Simulation summary

When a film with its surfaces parallel to the (001) planes of intermetallic CuAuSn (approximately 13 Å in thickness, {001}-oriented in the parent tetragonal frame, antimony in place of the outermost tin) is calculated with PBEsol (remark: doubtful), the average DOS within approximately ±0.2 eV of the Fermi level is 0.405 states/eV per atom.
When a (100) slab of lanthanum copper germanide (LaCu2Ge2) in I4/mmm, no. 139 (4.2 Å thick layer) is calculated with PBEsol (remark: doubtful), the average DOS within approximately ±0.2 eV of the Fermi level is 0.341 states/eV per atom.
We ran PBEsol on a (11-20) slab of beryllium yttrium tantalum silicide (Be2YTaSi2) in P-3m1, no. 164 (3.7 Å thick layer) and found that its average DOS within approximately ±0.2 eV of the Fermi level is 0.809 states/eV per atom.
When the (110) surface of RuNiAl2 in P4/mmm (8.4 Å film) is calculated with PBEsol, the average DOS within approximately ±0.2 eV of the Fermi level is 0.554 states/eV per atom.
We ran LDA on a (110) slab of intermetallic CoNiAl2 in P4/mmm, no. 123 (8.2 Å thick layer) and found that its average DOS within approximately ±0.2 eV of the Fermi level is 0.524 states/eV per atom and its maximum atom-resolved spin moment is 0.000 μ_B.
When a (10-10) slab of niobium chromium germanide (NbCrGe) in P-62m, no. 189 (11.6 Å thick layer) is calculated with PBEsol (remark: doubtful), the average DOS within approximately ±0.2 eV of the Fermi level is 0.823 states/eV per atom.
We ran optB88-vdW on the (001) surface of pyrite-type SiP2 in Pa-3 (5.7 Å film) and found that its average DOS within approximately ±0.2 eV of the Fermi level is 0.059 states/eV per atom.
We ran LDA (VWN) on a (110) slab of Cu in Fm-3m, no. 225 (3.8 Å thick layer) (remark: doubtful) and found that its average DOS within approximately ±0.2 eV of the Fermi level is 0.313 states/eV per atom.